Calculated properties

Compound & Space group & Functional & Result \\
\hline
Tl$_4$TeIF & #11 & r2SCAN+rVV10 & average net Bader charge per Tl atom 0.55 e; average net Bader charge per Te atom -0.79 e; average net Bader charge per I atom -0.61 e; average net Bader charge per F atom -0.79 e \\
gadolinium pyrosilicate & #14 & DFT (r2SCAN) & average net Bader charge per Gd atom 2.24 e; average net Bader charge per Si atom 3.33 e; average net Bader charge per O atom -1.59 e \\
RbTl$_3$(SeO$_4$)$_2$ & #164 & DFT (r2SCAN) & average net Bader charge per Rb atom 0.89 e; average net Bader charge per Tl atom 0.83 e; average net Bader charge per Se atom 2.95 e; average net Bader charge per O atom -1.16 e \\
Mg$_{14}$NiCrO$_{16}$ & #123 & r2SCAN+U & average net Bader charge per Mg atom 1.74 e; average net Bader charge per Ni atom 1.04 e; average net Bader charge per Cr atom 1.56 e; average net Bader charge per O atom -1.69 e \\
LaNiAs$_2$ & #129 & DFT (r2SCAN) & average net Bader charge per La atom 1.56 e; average net Bader charge per Ni atom -0.02 e; average net Bader charge per As atom -0.77 e \\
Cs$_3$SiTe$_3$ & #12 & r2SCAN+rVV10 & average net Bader charge per Cs atom 0.76 e; average net Bader charge per Si atom 0.74 e; average net Bader charge per Te atom -1.01 e \\
HfTiMoZn & #99 & DFT (r2SCAN) & average net Bader charge per Hf atom 1.09 e; average net Bader charge per Ti atom 1.13 e; average net Bader charge per Mo atom -1.24 e; average net Bader charge per Zn atom -0.98 e \\
SrVSbO$_6$ & #163 & DFT (r2SCAN) & average net Bader charge per Sr atom 1.72 e; average net Bader charge per V atom 2.39 e; average net Bader charge per Sb atom 3.06 e; average net Bader charge per O atom -1.19 e \\
YPd$_2$Zn$_4$ & #136 & DFT (r2SCAN) & average net Bader charge per Y atom 1.77 e; average net Bader charge per Pd atom -1.08 e; average net Bader charge per Zn atom 0.10 e \\
K$_3$InCl$_4$ & #65 & r2SCAN+rVV10 & average net Bader charge per K atom 0.85 e; average net Bader charge per In atom 0.77 e; average net Bader charge per Cl atom -0.83 e \\
C$_5$H$_6$OS$_2$ & #14 & r2SCAN+rVV10 & average net Bader charge per C atom 0.11 e; average net Bader charge per H atom 0.05 e; average net Bader charge per O atom -1.20 e; average net Bader charge per S atom 0.18 e \\
Y$_4$N$_3$ & #166 & r2SCAN+rVV10 & average net Bader charge per Y atom 1.67 e; average net Bader charge per N atom -2.01 e \\
Sc6CrGa2 & P-62m & DFT (r2SCAN) & average net Bader charge per Sc atom 1.23 e; average net Bader charge per Cr atom -2.85 e; average net Bader charge per Ga atom -2.26 e \\
VMo$_8$ & #139 & DFT (r2SCAN) & average net Bader charge per V atom 0.73 e; average net Bader charge per Mo atom -0.09 e \\
NaBi(CO3)2 & C2/c & DFT (r2SCAN) & average net Bader charge per Na atom 0.91 e; average net Bader charge per Bi atom 2.09 e; average net Bader charge per C atom 2.35 e; average net Bader charge per O atom -1.28 e \\
TaRhAu & Imm2 & DFT (r2SCAN) & average net Bader charge per Ta atom 1.58 e; average net Bader charge per Rh atom -0.72 e; average net Bader charge per Au atom -0.86 e \\
Zr$_2$Ni$_4$ZnAl & #164 & DFT (r2SCAN) & average net Bader charge per Zr atom 1.62 e; average net Bader charge per Ni atom -1.20 e; average net Bader charge per Zn atom -0.03 e; average net Bader charge per Al atom 1.58 e \\
TaMnRu$_2$ & #225 & DFT (r2SCAN) & average net Bader charge per Ta atom 1.31 e; average net Bader charge per Mn atom 0.70 e; average net Bader charge per Ru atom -1.01 e \\
Ag$_3$Ti$_3$S$_8$ & #166 & DFT (r2SCAN) & average net Bader charge per Ag atom 0.54 e; average net Bader charge per Ti atom 1.87 e; average net Bader charge per S atom -0.90 e \\
CsNaZnH4 & P21/m & DFT (r2SCAN) & average net Bader charge per Cs atom 0.80 e; average net Bader charge per Na atom 0.86 e; average net Bader charge per Zn atom 0.56 e; average net Bader charge per H atom -0.56 e \\
MnFe$_3$ & #194 & DFT (r2SCAN) & average net Bader charge per Mn atom 0.45 e; average net Bader charge per Fe atom -0.15 e \\
TlOsHCl$_6$ & #8 & r2SCAN+rVV10 & average net Bader charge per Tl atom 0.80 e; average net Bader charge per Os atom 1.51 e; average net Bader charge per H atom 0.42 e; average net Bader charge per Cl atom -0.45 e \\
Rb$_2$CuNiCl$_6$ & #139 & r2SCAN+U & average net Bader charge per Rb atom 0.88 e; average net Bader charge per Cu atom 1.00 e; average net Bader charge per Ni atom 1.18 e; average net Bader charge per Cl atom -0.66 e \\
AgSn$_2$GeSe$_4$ & #10 & DFT (r2SCAN) & average net Bader charge per Ag atom 0.39 e; average net Bader charge per Sn atom 0.99 e; average net Bader charge per Ge atom 0.72 e; average net Bader charge per Se atom -0.77 e \\